Simulation summary

We ran rev-vdW-DF2//r2SCAN+rVV10 on a neutral Al atom on Ge's site in Cl-covered Ge(110) (1.36 nm² cell) (remark: r2SCAN+rVV10 missed its lab check; includes the strain of a crowded layer) and found that its E_seg (layer 6 → top layer), negative if favorable is -0.92 eV, its total-energy difference E_2nd layer − E_6th layer is -0.16 eV, its 6th-to-3rd-layer segregation energy, negative when segregation is favoured is -0.18 eV and its layer-6-to-layer-4 segregation energy, negative values favour segregation is -0.19 eV. We ran r2SCAN+rVV10 on a neutral C atom on Sb's site in clean InSb (110) (surface cell area 1.80 nm²) (remark: this method missed its lab check) and found that its E_seg (layer 6 → top layer), negative if favorable is 0.22 eV, its total-energy difference E_2nd layer − E_6th layer is -0.14 eV, its 6th-to-3rd-layer segregation energy, negative when segregation is favoured is 0.11 eV and its layer-6-to-layer-4 segregation energy, negative values favour segregation is -0.04 eV. We ran rev-vdW-DF2//r2SCAN+rVV10 on a neutral Sb atom on P's site in clean InP (110) (surface cell area 1.47 nm²) (remark: r2SCAN+rVV10 missed its lab check) and found that its E_seg (layer 6 → top layer), negative if favorable is -0.70 eV, its total-energy difference E_2nd layer − E_6th layer is -0.11 eV, its 6th-to-3rd-layer segregation energy, negative when segregation is favoured is -0.12 eV and its layer-6-to-layer-4 segregation energy, negative values favour segregation is -0.02 eV. When a neutral B atom on In's site in clean InAs(110) (1.57 nm² cell) is calculated with r2SCAN+rVV10 (remark: this method missed its lab check), the E_seg (layer 6 → top layer), negative if favorable is -0.36 eV, the total-energy difference E_2nd layer − E_6th layer is -0.25 eV, the 6th-to-3rd-layer segregation energy, negative when segregation is favoured is -0.09 eV and the layer-6-to-layer-4 segregation energy, negative values favour segregation is -0.04 eV. When a neutral C atom on As's site in clean InAs(110) (1.57 nm² cell) is calculated with r2SCAN+rVV10 (remark: this method missed its lab check), the E_seg (layer 6 → top layer), negative if favorable is 0.13 eV, the total-energy difference E_2nd layer − E_6th layer is -0.05 eV, the 6th-to-3rd-layer segregation energy, negative when segregation is favoured is 0.12 eV and the layer-6-to-layer-4 segregation energy, negative values favour segregation is -0.02 eV. When a neutral Si atom on Ga's site in clean GaAs(110), strained by −3.0% in its plane (1.27 nm² cell) is calculated with rev-vdW-DF2//r2SCAN+rVV10 (remark: r2SCAN+rVV10 missed its lab check), the E_seg (layer 6 → top layer), negative if favorable is -0.36 eV, the total-energy difference E_2nd layer − E_6th layer is -0.14 eV, the 6th-to-3rd-layer segregation energy, negative when segregation is favoured is -0.17 eV and the layer-6-to-layer-4 segregation energy, negative values favour segregation is 0.05 eV. When a neutral Pb atom on Ge's site in chlorine-terminated Ge(110) surface (surface cell area 1.36 nm²) is calculated with rev-vdW-DF2//r2SCAN+rVV10 (remark: r2SCAN+rVV10 missed its lab check; includes the strain of a crowded layer), the E_seg (layer 6 → top layer), negative if favorable is -0.12 eV, the total-energy difference E_2nd layer − E_6th layer is -0.22 eV, the 6th-to-3rd-layer segregation energy, negative when segregation is favoured is -0.10 eV and the layer-6-to-layer-4 segregation energy, negative values favour segregation is -0.06 eV.